First-principles data

Q: What does PBEsol give for Mo3WO12 in Cm (+1.2% (001) biaxial strain)?
A: The static k value is 16.5.

Q: What does PBEsol give for Li2SiSe3 in Imm2 (in the Li2GeSe3 lattice)?
A: The theoretical smallest valence-to-conduction band gap at the same k-point is 0.814 eV.

Q: What does PBEsol give for FeCoNi2 in P4/mmm (+2% (001) biaxial strain, out-of-plane dimension fixed) (remark: without LO-TO splitting)?
A: The top zone-centre optical mode is 261 cm⁻¹.

Q: What does PBEsol+DMFT give for V3CrRu4 in Im-3m?
A: The long-time d-shell moment in the paramagnet (maximum over sites) is 2.510 μ_B and the maximum short-time (τ = 0) d-shell moment is 3.043 μ_B.

Task: estimate the PET-OMAD-S (machine-learned potential) result for Li2BeGeSe4 in I-4.
Answer: Voigt–Reuss–Hill shear modulus 16.00 GPa, E_VRH 42.36 GPa, C11 58.31 GPa, C12 24.45 GPa, C13 36.48 GPa and C33 50.36 GPa

Q: What does r2SCAN give for TiIrAgAl6 in P4mm?
A: The formation energy from the elements is -0.20 eV/atom.

Q: What does optPBE-vdW give for MnIr in Pmma?
A: The density of states N(E) averaged over approximately E_F ± 0.4 eV is 0.889 states/eV per atom and the largest local spin magnetic moment μ_spin is 2.037 μ_B.

Q: What does r2SCAN give for Ga2TeSe in R-3m (remark: doubtful: the differences between the cells may be largely numerical noise or rounding)?
A: The orientationally averaged unscreened plasma frequency is 7.354 eV and the direction-averaged ρλ is 10.17 10⁻¹⁶ Ω m².

Task: estimate the PET-OMat-S (machine-learned potential) result for NiCuIn in F-43m.
Answer: softest optical mode frequency at q = 0 (negative if unstable) 135.4 cm⁻¹

Task: estimate the r2SCAN result for Mg2Cd2TeS3 in Pm.
Answer: electron effective mass 0.21 m_e

Q: What does LDA give for Sc2GaAl in Fm-3m?
A: The formation energy from the elements is -0.56 eV/atom.

Task: estimate the PBEsol result for Ir3Pd3Ge2Si in Amm2.
Answer: theoretical band-gap energy 0.00 eV

Task: estimate the BEEF-vdW result for TaNbMo in I4/mmm.
Answer: theoretical band-gap energy 0.00 eV

Q: What does PET-OMAD-S (machine-learned potential) give for Pt3Pd3Ge2Si in P-6?
A: The C44 is 60.79 GPa, the Voigt-Reuss-Hill Poisson ratio ν_VRH is 0.383, the speed of sound (longitudinal, polycrystalline) is 4.342 km/s, the shear sound speed (polycrystalline) is 1.890 km/s and the Debye temperature Θ_D from the average sound velocity is 258.7 K.

Experiment gives SrF2 (Fm-3m) a formation enthalpy of -4.177 eV/atom (298 K).
Task: estimate the SevenNet-l3i5 (machine-learned potential) result for cubic strontium difluoride in Fm-3m.
Answer: formation energy from the elements -3.99 eV/atom

Task: estimate the r2SCAN result for LaNiPdAs2 in I-4m2.
Answer: density of states N(E) averaged over approximately E_F ± 0.2 eV 0.366 states/eV per atom

Task: estimate the SevenNet-l3i5 (machine-learned potential) result for SrOs2O6 in P-31m (remark: without LO-TO splitting).
Answer: top zone-centre optical mode 630 cm⁻¹

Q: What does LDA give for TiNb5Fe4Pd2 in I4/mmm (remark: doubtful: it includes the strain energy of another functional's geometry)?
A: The formation energy from the elements is -0.25 eV/atom.

Q: What does PBEsol give for LaCuAl in Imm2?
A: The bulk modulus B_0 is 58 GPa.

Task: estimate the PBEsol result for Ba2LuPO6 in Fm-3m (-0.8% (001) biaxial strain) (remark: without LO-TO splitting).
Answer: top zone-centre optical mode 764 cm⁻¹

Task: estimate the MACE-MPA-0 (machine-learned potential) result for Al4Ga in I4/m (in the Al4Si lattice) (remark: without LO-TO splitting).
Answer: top zone-centre optical mode 270 cm⁻¹

Q: What does HSE06 give for Ni2Al in Cmc21 (at a pressure of 2.5 GPa) (remark: without LO-TO splitting)?
A: The top zone-centre optical mode is 363 cm⁻¹.

Task: estimate the SevenNet-0 (machine-learned potential) result for LiSrCuF6 in P312 (remark: without LO-TO splitting).
Answer: top zone-centre optical mode 437 cm⁻¹

In experiments on FeSi2 (Cmce), the formation enthalpy is -18.6 kcal/mol (298 K).
Task: estimate the HSE06 result for CaF2-type iron disilicide.
Answer: formation energy from the elements 0.22 eV/atom